{"formula": "SiO2/4H-SiC(11-20) interface with one nearby C atom replaced by S", "case": "2.2 Å from interface 1, 4H-SiC side", "xc": "TASK", "remark": "one site in one model; one charge is only metastable; the same calculation in HSE06 missed its lab check", "transition level above valence band of 4H-SiC (0/-1) [eV]": 3.35}